DFT results

As measured, InAs (F-43m) has an ionisation energy of 5.3 eV (photoemission threshold). HSEsol gives the (11-20) surface of wurtzite InAs (space group P63mc) (4.3 Å film) an E_vac − E_VBM of 5.80 eV.